chalcopyrite silver aluminum diselenide (I4̄2d), Al-site Co (Co_Al), Co doping level: 10% / r²SCAN / cell length a: 5.986 Å / lattice constant c: 10.95 Å / mean distance between the dopant and its 4 nearest neighbours: 2.363 Å / relative change in mean atomic volume: -0.415 %
thortveitite-type scandium pyrogermanate (C2/m), Sc-site As (As_Sc), on 1 of 6 sublattice sites / HSEsol / theoretical widest band gap in the vicinity of the Fermi level: 5.218 eV / theoretical HOMO-LUMO gap: 5.218 eV
Ba₂ZnAl₇ (P4̄m2) / vdW-DF-cx / N(E) within ~0.4 eV of E_F: 0.305 states/eV per atom
TaW₃S₂Se₆ (P6̄m2), Se-site Sb (Sb_Se) (site 1 of 3), on 1 of 18 sublattice sites / r²SCAN+D3(BJ) / cell length a: 3.277 Å / lattice constant c: 26.20 Å / mean distance between the dopant and its 3 nearest neighbours: 2.908 Å / relative change in mean atomic volume: 0.327 %
Hf₃Pt₂PdZnIn₂, (010) slab, thickness ≈ 13 Å, indexed as {10-10} in the underlying hexagonal cell / vdW-DF-cx / work function Φ: 4.05 eV
Ag2Cu3AuI8 (C2) / OFR2 (remark: doubtful: it includes the strain energy of another functional's geometry) / enthalpy of mixing ΔH_mix from the I4̄ end members AgCu₂I₄ and AgAu₂I₄: 1.733 meV/atom
Nb₂W₂Mo₃C₇ (P3m1) / r²SCAN+SOC / N(E) within ~0.4 eV of E_F: 0.346 states/eV per atom
Ag2CdSnS4 (I-42m), As substituting for S, 1 in 16 / r²SCAN / cell length a: 5.738 Å / lattice constant c: 11.99 Å / mean distance between the dopant and its 4 nearest neighbours: 2.564 Å / relative change in mean atomic volume: 0.397 %
CaSn₂Br₆ (C2/m), two-dimensional structure, layer count 3 / rVV10 / mean nearest-neighbour (NN) spacing: 2.955 Å / thickness between the outermost atoms: 15.88 Å / average spacing between adjacent layers: 6.216 Å
Ti₃CrRu₄ (P4/mmm), (110)-oriented surface, t_film = 6.4 Å / r²SCAN / mean nearest-neighbour (NN) spacing: 2.584 Å / vertical distance between the film's topmost and bottommost nuclei: 4.383 Å / minimum atomic pair distance r_min: 2.524 Å
Si2CGe (Cm), Ga substituting for Si (site 4 of 6), 8.33% Ga / LAK / N(E) within ~0.4 eV of E_F: 0.098 states/eV per atom
ordered PbSe₀.₃₇₅Te₀.₆₂₅ (P4̄m2), neutral Se monovacancy (V_Se) (site 1 of 2), 32 atoms/cell / HSE06 / theoretical HOMO-LUMO gap: 0.000 eV
CaPt₂Ga₂, (100) slab, ~8 Å thick, indexed on the ordered crystal's axes / vdW-DF3-opt2 / work function Φ: 4.08 eV
Ti₃MoCo₂ (P4/mmm), (101)-oriented surface, t_film = 11.4 Å / GGA-PBEsol / work function Φ: 4.18 eV
NbRhCoGa (F-43m), (110) surface, 6.4 Å film / BEEF-vdW / theoretical band gap: 0.00 eV
Pu₂Ni₂Sn (P4/mbm), (100)-oriented surface, t_film = 3.5 Å / optPBE-vdW (remark: not the ground state) / N(E) within ~0.2 eV of E_F: 3.275 states/eV per atom / DOS spin polarization near E_F: 81.09 % / largest local spin magnetic moment μ_spin: 5.342 μB
fluorite-type cobalt disilicide / HSE03 / N(E) within ~0.4 eV of E_F: 0.285 states/eV per atom
Li₂TeCl₆ (P3̄1m), two-dimensional structure, layer count 1 / r²SCAN+D3(BJ) / cleaving energy: 0.18 J/m²
BaV₂CoO₈ (P3̄), (101̄0)-oriented surface, t_film = 13.4 Å / HSE06 / E_vac − E_VBM: 8.40 eV
LuTlS₂ (R3̄m), (112̄0)-oriented surface, t_film = 3.9 Å / GGA-PBEsol / electron affinity χ: 3.22 eV
Hf₂VSnSe₈ (P2/m), two-dimensional structure, layer count 1 / r²SCAN+D3(BJ) (remark: not the ground state) / work function Φ: 5.91 eV
Fe5Pt3PdNi (P4mm), (110) surface, 3.8 Å film / HSE06 / DOS spin polarization near E_F: -43.51 % / largest local spin magnetic moment μ_spin: 3.529 μB
LaH2Cl (R-3m), sheet, 3 layers / HSE06+D3 (remark: doubtful: the cell may not be fully relaxed) / thickness between the outermost atoms: 26.98 Å / average spacing between adjacent layers: 9.963 Å
PtRh₄ (I4/m) / HSE06 / mean atomic volume: 13.8 Å3/atom
CuAuO₂ (P6₃/mmc), (101̄0)-oriented surface, t_film = 10.3 Å / r²SCAN+D4 / N(E) within ~0.2 eV of E_F: 0.443 states/eV per atom / DOS spin polarization near E_F: -1.70 % / largest local spin magnetic moment μ_spin: 0.024 μB
ZrNb₂MoN₄ (P3m1), neutral native N interstitial (Nᵢ), 32 atoms/cell / MS1 / N(E) within ~0.4 eV of E_F: 0.307 states/eV per atom
WMo₃S₄Te₄ (Cm), Te-site As (As_Te) (site 4 of 4), on 1 of 16 sublattice sites / HSE06+D3(BJ) / theoretical widest band gap in the vicinity of the Fermi level: 0.622 eV / theoretical HOMO-LUMO gap: 0.000 eV
Fe₂Ni₁₀AsP (I4/mmm) / HSE06 / magnetic moment: 0.74 Bohr magnetons per atom
R-niobia (C2/m) / HSE06 / minimum atomic pair distance r_min: 1.755 Å
ScGa₃Al₂N₆ (P4̄m2), neutral N monovacancy (V_N) (site 2 of 3), 48-atom supercell, referenced to the pure elements / BEEF-vdW (remark: doubtful: it includes the strain energy of another functional's geometry) / energy of formation: 4.34 eV
Au₃Ag₈ (C2/m) / r²SCAN-L / N(E) within ~0.4 eV of E_F: 0.259 states/eV per atom
TlCdCrCl₆ (P312), neutral Cl monovacancy (V_Cl), 27 atoms/cell / PBE0-1/3 (remark: doubtful) / theoretical widest band gap in the vicinity of the Fermi level: 4.017 eV